Calculated properties

DFT (r2SCAN) gives monoclinic In5Ga [C2/m, monoclinic] a bulk modulus of 44 GPa. DFT (PBEsol) gives tetragonal Li5InF8 [I-4m2, tetragonal] a bulk modulus of 78 GPa. hybrid DFT (HSE06) gives cubic MgZr3P [Pm-3m, cubic] a bulk modulus of 103 GPa. DFT (r2SCAN) gives orthorhombic AlBN2 [Pmn2_1, orthorhombic] a bulk modulus of 265 GPa. DFT (PBEsol) gives tetragonal Ti5W3 [P4/mmm, tetragonal] a bulk modulus of 161 GPa. DFT (PBEsol) predicts that Cu10SnGe [C2/m] has a bulk modulus of 148 GPa. DFT (PBEsol) gives tetragonal LaPdZn2Si [I4mm, tetragonal] a bulk modulus of 100 GPa. DFT (PBEsol) predicts that CGeSi4 [Cm] has a bulk modulus of 111 GPa. PET-MAD-S 1.6 (machine-learned potential) predicts that tetragonal Mo2Al [I4/mcm, tetragonal] has a bulk modulus of 190 GPa. PET-OMat-S (machine-learned potential) gives rhombohedral BeMn3Se4 [R3m, rhombohedral] (remark: not the ground state) a bulk modulus of 48 GPa. HSE06+D3(BJ) gives trigonal HfZrPtS6 [P3m1, trigonal] a bulk modulus of 52 GPa. DFT (PBEsol) predicts that tetragonal Ti3Mn2Fe [P4/mmm, tetragonal] has a bulk modulus of 189 GPa. DFT-LDA predicts that tetragonal Mg3Pt2In [P4/mmm, tetragonal] has a bulk modulus of 86 GPa. DFT (PBEsol) gives FrCs3Br4Cl4 [Amm2] a bulk modulus of 9 GPa. rVV10 predicts that trigonal Sn3Se4Te2 [P-3m1, trigonal] has a bulk modulus of 25 GPa. MACE-MPA-0 (machine-learned potential) predicts that Ta7Pt [I4/mmm] has a bulk modulus of 242 GPa. DFT (PBEsol) predicts that tetragonal V2Pd [P4/nmm, tetragonal] has a bulk modulus of 201 GPa. PET-OMAD-S (machine-learned potential) predicts that monoclinic Rb2AuLiSe2 [C2/m, monoclinic] has a bulk modulus of 14 GPa. PET-MAD-S 1.6 (machine-learned potential) gives cubic NaKTe [F-43m, cubic] a bulk modulus of 17 GPa. PET-OMAD-S (machine-learned potential) predicts that Hg4ZnS3Se2 [R3m] has a bulk modulus of 57 GPa. DFT (r2SCAN) gives cubic ScZrRh2 [Fm-3m, cubic] a bulk modulus of 163 GPa. SevenNet-l3i5 (machine-learned potential) predicts that monoclinic Mg2HgN2 [C2/m, monoclinic] has a bulk modulus of 77 GPa. PET-OMat-S (machine-learned potential) gives monoclinic ZnMoO4 (zinc molybdenum oxide) [C2/c, monoclinic] (remark: doubtful: the cell is unstable against strain in DFT) a bulk modulus of 73 GPa. DFT (PBEsol) gives Hg3ZnS3Te [Pm] a bulk modulus of 57 GPa. MACE-MPA-0 (machine-learned potential) predicts that orthorhombic Zr2VN3 [Immm, orthorhombic] has a bulk modulus of 223 GPa. DFT (PBEsol) gives rhombohedral ZnScS2 [R-3m, rhombohedral] a bulk modulus of 84 GPa. PET-OMAD-S+D3(BJ) (machine-learned potential) gives monoclinic In2GaP2As [C2, monoclinic] a bulk modulus of 69 GPa. DFT (PBEsol) predicts that monoclinic ordered In0.2Al0.8Sb0.2P0.8 [Cm, monoclinic] has a bulk modulus of 75 GPa. PET-OMat-S (machine-learned potential) predicts that trigonal Ti6CN5 [P-3m1, trigonal] has a bulk modulus of 268 GPa. MACE-MPA-0 (machine-learned potential) predicts that tetragonal Cr4Mg [I4/m, tetragonal] has a bulk modulus of 126 GPa. DFT (PBEsol) gives Fr2Li2Hg2TeSe3 [C2] a bulk modulus of 24 GPa. PET-OMAD-S (machine-learned potential) gives tetragonal Ga2Al2B3Sb7 [I-4m2, tetragonal] a bulk modulus of 67 GPa.